| crystal | space group | functional | density [g/cm3] | energy above the convex hull of competing phases [meV/atom] | cohesive energy [eV/atom] | D(E_F) [per eV per atom] |
|---|---|---|---|---|---|---|
| monoclinic In2SbTe5 | C2/m | r2SCAN+rVV10 | 5.55 | 61 | 2.82 | 0.07 |